Simulation summary

Mn on Ti's site in TiAlN2 in I41/amd (an ordered alloy) was studied in optB86b-vdW on r2SCAN geometries, where its magnetic moment of Mn equals 2.60 μB. Interstitial H paired with Mn substituting for Cu in Cu in No. 225 (supercell of 108 sites, pair distance 4.01 Å, 1 shared host neighbour, H with 6 neighbouring Cu) was studied in r²SCAN, where its magnetic moment of Mn equals 3.92 μB and its magnetic moment of H equals 0.00 μB. Within r²SCAN, Mn_Ag at the unstable stacking fault along the 1/6[112̄] slip path on (111) in Ag in No. 225 is found to have a magnetic moment of Mn (on the site nearest the fault plane) of 4.39 μB and a magnetic moment of Mn (far from the fault) of 4.38 μB. Interstitial H paired with Mn substituting for Al in Al in No. 225 (3.35 Å pair in a 108-site cell, 2 host atoms common to both first shells, H–Al coordination number 4) was studied in r²SCAN, where its magnetic moment of Mn equals 3.22 μB and its magnetic moment of H equals 0.00 μB. Within r²SCAN, substitutional Mn solute on the Rh site at a coherent (111) twin boundary in Rh in No. 225 is found to have a magnetic moment of Mn (on the site nearest the fault plane) of 3.66 μB and a magnetic moment of Mn (far from the fault) of 3.63 μB. Within r²SCAN, Mn on Pt's site at the coherent twin boundary on (111) in Pt in Fm-3m is found to have a magnetic moment of Mn (on the site nearest the fault plane) of 4.02 μB and a magnetic moment of Mn (far from the fault) of 4.01 μB. Within optB86b-vdW on r2SCAN geometries, Mn migration by the vacancy mechanism in Ti2N in P42/mnm (on Ti's site, paired with a vacancy of Ti) is found to have a magnetic moment of Mn (at the transition state) of 1.73 μB. Within optB86b-vdW on r2SCAN geometries, Mn migration by the vacancy mechanism in Ta2N in P-31m (on Ta's site, paired with a vacancy of Ta) is found to have a magnetic moment of Mn (in the lowest state) of 2.58 μB. Within r²SCAN, Mn substituting for Al at the (112) antiphase boundary in RuAl in No. 221 (1/2[111̄] shift, after a sideways translation away from the ideal geometry) is found to have a magnetic moment of Mn (on the site nearest the fault plane) of 3.16 μB and a magnetic moment of Mn (far from the fault) of 2.96 μB. Within PBEsol on r2SCAN geometries, Mn migration by the vacancy mechanism in TiC in Fm-3m (on C's site, paired with a vacancy of C) is found to have a magnetic moment of Mn (in the lowest state) of 1.22 μB.